Task: estimate the ωB97M-V/SMD//B3LYP-D4 with no outer waters result for the aqueous [Fe(C$_{6}$H$_{4}$O$_{2}$)$_{3}$]³⁻ ion (octahedral, sextet, ligand bound by 6 phenolic O; ligand, in any protonation state: catecholate).
Answer: Wiberg bond order of the Fe–O bond to the ligand's phenolic group 0.29